Relaxed structures from a DFT study of H2O2 adsorbed on bare GaN(10-10)

They can include metastable forms and reference structures, such as a clean host or a free molecule. Learned potentials proposed many of the starting structures, and made any amorphous part.

A slab (Ga48H2N48O2), relaxed in r2SCAN+rVV10 with the first 48 atoms held:
100
Lattice="10.8451 0 0 -4.9375 9.0948 0 0 0 26" pbc="T T F"
N 8.517 0.959 5
N 0.464 2.475 5
N 3.256 3.991 5
N 6.048 5.507 5
N -2.005 7.022 5
N 0.787 8.538 5
Ga 1.319 0.9 5.248
Ga 4.111 2.416 5.248
Ga 6.903 3.932 5.249
Ga -1.15 5.448 5.248
Ga 1.642 6.963 5.248
Ga 4.434 8.479 5.248
Ga 6.825 0.746 5.797
Ga -1.228 2.262 5.797
Ga 1.564 3.777 5.797
Ga 4.356 5.293 5.797
Ga -3.697 6.809 5.797
Ga -0.904 8.325 5.797
N 3.105 0.939 5.881
N 5.897 2.455 5.882
N -2.155 3.97 5.882
N 0.637 5.486 5.881
N 3.429 7.002 5.881
N -4.624 8.518 5.881
N 7.118 0.207 7.729
N -0.935 1.723 7.729
N 1.857 3.238 7.729
N 4.649 4.754 7.729
N -3.404 6.27 7.729
N -0.612 7.786 7.729
Ga -0.011 0.02 7.779
Ga 2.781 1.536 7.779
Ga 5.574 3.052 7.779
Ga -2.48 4.567 7.779
Ga 0.313 6.083 7.779
Ga 3.105 7.599 7.779
N 1.699 0.199 8.649
Ga 8.215 1.515 8.622
N 4.491 1.715 8.649
Ga 0.163 3.03 8.622
N 7.283 3.232 8.65
Ga 2.955 4.546 8.622
N -0.769 4.747 8.649
Ga 5.747 6.062 8.622
N 2.023 6.262 8.649
Ga -2.306 7.577 8.622
N 4.815 7.778 8.649
Ga 0.486 9.093 8.622
Ga 1.398 0.755 10.508
N 8.518 0.955 10.48
Ga 4.188 2.27 10.509
N 0.466 2.472 10.479
Ga 6.977 3.791 10.507
N 3.259 3.989 10.481
Ga -1.074 5.311 10.502
N 6.053 5.509 10.481
Ga 1.718 6.822 10.509
N -2.004 7.021 10.476
Ga 4.514 8.334 10.51
N 0.785 8.535 10.478
Ga 6.804 0.776 11.345
Ga -1.243 2.289 11.343
Ga 1.549 3.807 11.344
Ga 4.343 5.327 11.347
N 3.089 0.967 11.401
N 5.885 2.48 11.4
N -2.163 3.995 11.396
N 0.619 5.506 11.405
Ga -3.706 6.849 11.362
N 3.413 7.026 11.402
Ga -0.929 8.355 11.358
N -4.639 8.547 11.401
N 7.131 0.179 13.242
N -0.919 1.703 13.245
N 1.864 3.217 13.247
N 4.664 4.729 13.244
N -3.384 6.254 13.236
N -0.604 7.764 13.224
Ga 2.787 1.491 13.335
Ga 5.586 3.018 13.335
Ga 8.357 4.539 13.297
Ga 0.333 6.073 13.316
Ga 3.126 7.569 13.337
Ga -4.913 9.084 13.336
Ga 5.338 0.137 13.866
Ga 8.135 1.656 13.867
Ga 0.084 3.173 13.874
Ga 2.878 4.693 13.871
Ga 5.679 6.206 13.872
Ga -2.363 7.694 13.998
N 4.486 1.714 14.128
N 7.286 3.232 14.123
N 2.018 6.264 14.133
N 4.82 7.78 14.129
N 1.697 0.205 14.153
N -0.784 4.761 14.155
H -1.42 5.308 15.499
O -1.858 7.151 15.912
O -2.014 5.732 16.253
H -2.479 7.562 16.532

A slab (Ga48H2N48O2), relaxed in r2SCAN+rVV10 with the first 48 atoms held:
100
Lattice="10.8451 0 0 -4.9375 9.0948 0 0 0 26" pbc="T T F"
N 8.517 0.959 5
N 0.464 2.475 5
N 3.256 3.991 5
N 6.048 5.507 5
N -2.005 7.022 5
N 0.787 8.538 5
Ga 1.319 0.9 5.248
Ga 4.111 2.416 5.248
Ga 6.903 3.932 5.249
Ga -1.15 5.448 5.248
Ga 1.642 6.963 5.248
Ga 4.434 8.479 5.248
Ga 6.825 0.746 5.797
Ga -1.228 2.262 5.797
Ga 1.564 3.777 5.797
Ga 4.356 5.293 5.797
Ga -3.697 6.809 5.797
Ga -0.904 8.325 5.797
N 3.105 0.939 5.881
N 5.897 2.455 5.882
N -2.155 3.97 5.882
N 0.637 5.486 5.881
N 3.429 7.002 5.881
N -4.624 8.518 5.881
N 7.118 0.207 7.729
N -0.935 1.723 7.729
N 1.857 3.238 7.729
N 4.649 4.754 7.729
N -3.404 6.27 7.729
N -0.612 7.786 7.729
Ga -0.011 0.02 7.779
Ga 2.781 1.536 7.779
Ga 5.574 3.052 7.779
Ga -2.48 4.567 7.779
Ga 0.313 6.083 7.779
Ga 3.105 7.599 7.779
N 1.699 0.199 8.649
Ga 8.215 1.515 8.622
N 4.491 1.715 8.649
Ga 0.163 3.03 8.622
N 7.283 3.232 8.65
Ga 2.955 4.546 8.622
N -0.769 4.747 8.649
Ga 5.747 6.062 8.622
N 2.023 6.262 8.649
Ga -2.306 7.577 8.622
N 4.815 7.778 8.649
Ga 0.486 9.093 8.622
Ga 1.393 0.759 10.506
N 8.519 0.957 10.481
Ga 4.187 2.279 10.501
N 0.469 2.477 10.481
Ga 6.979 3.791 10.51
N 3.257 3.989 10.475
Ga -1.07 5.302 10.51
N 6.046 5.503 10.478
Ga 1.721 6.818 10.508
N -2.004 7.018 10.48
Ga 4.512 8.334 10.51
N 0.789 8.535 10.479
Ga 6.81 0.775 11.345
Ga -1.242 2.296 11.347
Ga 7.128 6.839 11.345
Ga -0.92 8.352 11.343
N 3.098 0.963 11.396
N 5.879 2.474 11.405
Ga 1.554 3.817 11.362
N 8.674 3.995 11.403
Ga 4.331 5.324 11.358
N 0.622 5.515 11.402
N 3.412 7.03 11.401
N -4.637 8.544 11.4
N 7.124 0.186 13.247
N -0.92 1.697 13.244
N 1.877 3.222 13.236
N 4.657 4.733 13.224
N 7.455 6.242 13.243
N -0.596 7.767 13.245
Ga 2.773 1.507 13.296
Ga 5.594 3.042 13.316
Ga -2.458 4.537 13.337
Ga 0.348 6.053 13.336
Ga 3.11 7.555 13.336
Ga 5.909 9.081 13.335
Ga 5.345 0.141 13.874
Ga 8.139 1.661 13.871
Ga 0.095 3.174 13.872
Ga 5.662 6.2 13.866
Ga -2.387 7.719 13.867
Ga 2.898 4.662 13.998
N 1.702 0.2 14.123
N 7.279 3.232 14.133
N -0.764 4.749 14.13
N 4.809 7.777 14.127
N 4.477 1.729 14.155
N 2.021 6.268 14.154
H 3.84 2.276 15.501
O 3.4 4.119 15.912
O 3.246 2.7 16.255
H 2.777 4.53 16.531

A slab (Ga48H2N48O2), relaxed in r2SCAN+rVV10 with the first 48 atoms held:
100
Lattice="10.8451 0 0 -4.9375 9.0948 0 0 0 26" pbc="T T F"
N 8.517 0.959 5
N 0.464 2.475 5
N 3.256 3.991 5
N 6.048 5.507 5
N -2.005 7.022 5
N 0.787 8.538 5
Ga 1.319 0.9 5.248
Ga 4.111 2.416 5.248
Ga 6.903 3.932 5.249
Ga -1.15 5.448 5.248
Ga 1.642 6.963 5.248
Ga 4.434 8.479 5.248
Ga 6.825 0.746 5.797
Ga -1.228 2.262 5.797
Ga 1.564 3.777 5.797
Ga 4.356 5.293 5.797
Ga -3.697 6.809 5.797
Ga -0.904 8.325 5.797
N 3.105 0.939 5.881
N 5.897 2.455 5.882
N -2.155 3.97 5.882
N 0.637 5.486 5.881
N 3.429 7.002 5.881
N -4.624 8.518 5.881
N 7.118 0.207 7.729
N -0.935 1.723 7.729
N 1.857 3.238 7.729
N 4.649 4.754 7.729
N -3.404 6.27 7.729
N -0.612 7.786 7.729
Ga -0.011 0.02 7.779
Ga 2.781 1.536 7.779
Ga 5.574 3.052 7.779
Ga -2.48 4.567 7.779
Ga 0.313 6.083 7.779
Ga 3.105 7.599 7.779
N 1.699 0.199 8.649
Ga 8.215 1.515 8.622
N 4.491 1.715 8.649
Ga 0.163 3.03 8.622
N 7.283 3.232 8.65
Ga 2.955 4.546 8.622
N -0.769 4.747 8.649
Ga 5.747 6.062 8.622
N 2.023 6.262 8.649
Ga -2.306 7.577 8.622
N 4.815 7.778 8.649
Ga 0.486 9.093 8.622
Ga 1.401 0.753 10.505
N 8.508 0.952 10.479
Ga 4.193 2.272 10.513
N 0.472 2.476 10.48
Ga 6.974 3.794 10.504
N 3.271 3.999 10.492
Ga -1.08 5.319 10.493
N 6.049 5.503 10.465
Ga 1.722 6.824 10.511
N -1.999 7.026 10.465
Ga 4.505 8.33 10.506
N 0.774 8.529 10.493
Ga 9.601 2.282 11.325
Ga 1.562 3.809 11.339
Ga -3.715 6.853 11.341
Ga 6.796 0.773 11.354
N 3.092 0.966 11.399
N 5.888 2.486 11.41
N -2.15 3.99 11.393
Ga 4.367 5.335 11.383
N 0.611 5.502 11.417
N 3.412 7.023 11.41
Ga -0.946 8.346 11.388
N 6.197 8.551 11.376
N -3.387 6.262 13.131
N 9.916 1.692 13.226
N 1.889 3.221 13.246
Ga 8.305 4.559 13.249
N 7.127 0.174 13.25
Ga 2.794 1.464 13.333
N 4.698 4.757 13.292
Ga 0.367 6.112 13.287
Ga 3.149 7.568 13.348
N -0.628 7.755 13.286
Ga -4.916 9.056 13.307
Ga 5.585 3.03 13.351
Ga 5.335 0.135 13.886
Ga 8.128 1.654 13.862
Ga 0.136 3.08 13.851
Ga 2.91 4.7 13.884
Ga 5.769 6.212 14.013
N 1.681 0.201 14.127
N 4.488 1.716 14.129
N 7.299 3.24 14.129
N -0.761 4.718 14.114
N 2.023 6.26 14.146
Ga -2.405 7.64 14.117
N 4.822 7.786 14.144
H -0.967 4.974 15.082
O -2.542 6.67 15.771
O 6.851 6.429 15.886
H 6.524 7.291 16.196

A slab (Ga48H2N48O2), relaxed in r2SCAN+rVV10 with the first 48 atoms held:
100
Lattice="10.8451 0 0 -4.9375 9.0948 0 0 0 26" pbc="T T F"
N 8.517 0.959 5
N 0.464 2.475 5
N 3.256 3.991 5
N 6.048 5.507 5
N -2.005 7.022 5
N 0.787 8.538 5
Ga 1.319 0.9 5.248
Ga 4.111 2.416 5.248
Ga 6.903 3.932 5.249
Ga -1.15 5.448 5.248
Ga 1.642 6.963 5.248
Ga 4.434 8.479 5.248
Ga 6.825 0.746 5.797
Ga -1.228 2.262 5.797
Ga 1.564 3.777 5.797
Ga 4.356 5.293 5.797
Ga -3.697 6.809 5.797
Ga -0.904 8.325 5.797
N 3.105 0.939 5.881
N 5.897 2.455 5.882
N -2.155 3.97 5.882
N 0.637 5.486 5.881
N 3.429 7.002 5.881
N -4.624 8.518 5.881
N 7.118 0.207 7.729
N -0.935 1.723 7.729
N 1.857 3.238 7.729
N 4.649 4.754 7.729
N -3.404 6.27 7.729
N -0.612 7.786 7.729
Ga -0.011 0.02 7.779
Ga 2.781 1.536 7.779
Ga 5.574 3.052 7.779
Ga -2.48 4.567 7.779
Ga 0.313 6.083 7.779
Ga 3.105 7.599 7.779
N 1.699 0.199 8.649
Ga 8.215 1.515 8.622
N 4.491 1.715 8.649
Ga 0.163 3.03 8.622
N 7.283 3.232 8.65
Ga 2.955 4.546 8.622
N -0.769 4.747 8.649
Ga 5.747 6.062 8.622
N 2.023 6.262 8.649
Ga -2.306 7.577 8.622
N 4.815 7.778 8.649
Ga 0.486 9.093 8.622
Ga 1.392 0.773 10.489
N 8.514 0.956 10.46
Ga 4.191 2.277 10.512
N 0.471 2.478 10.461
Ga 6.974 3.782 10.508
N 3.239 3.982 10.501
Ga -1.064 5.302 10.507
N 6.036 5.497 10.479
Ga 1.728 6.818 10.518
N -1.995 7.024 10.48
Ga 4.502 8.342 10.496
N 0.804 8.544 10.492
Ga -1.252 2.315 11.328
Ga 7.137 6.817 11.325
Ga -0.904 8.354 11.341
Ga 6.835 0.788 11.386
N 3.08 0.953 11.415
N 5.879 2.477 11.411
Ga 1.516 3.792 11.403
N 8.664 4.012 11.376
Ga 4.329 5.317 11.361
N 0.628 5.512 11.402
N 3.428 7.035 11.421
N -4.617 8.526 11.377
N 9.914 1.707 13.096
Ga 10.788 0.018 13.201
N 7.439 6.237 13.235
N -0.576 7.758 13.248
N 7.161 0.2 13.288
Ga 2.835 1.565 13.285
N 1.82 3.195 13.311
Ga -2.444 4.501 13.322
N 4.661 4.732 13.266
Ga 0.335 6 13.341
Ga 5.627 3.022 13.354
Ga 3.117 7.578 13.353
Ga 5.375 0.148 13.884
Ga 2.86 4.667 13.898
Ga 5.655 6.216 13.886
Ga -2.328 7.62 13.854
Ga 8.235 1.646 14.03
N 1.71 0.163 14.095
N 4.493 1.712 14.139
Ga 0.017 3.047 14.148
N 7.302 3.225 14.139
N -0.775 4.733 14.126
N 2.031 6.26 14.134
N 4.838 7.829 14.176
H 1.494 0.44 15.055
H 9.658 0.264 15.546
O 9.396 1.203 15.732
O -0.147 1.915 15.736
